We ran DFT-PBE on ZnMg3O4 (Pm-3m) and found that its static εr is 13.8.
When unstrained SiO2 (amorphous, fused silica) is measured, the static permittivity is 3.78. When stishovite (silica) (P42/mnm) (+3% uniaxial strain along [100]) is calculated with DFT-PBEsol, the static εr is 11.3.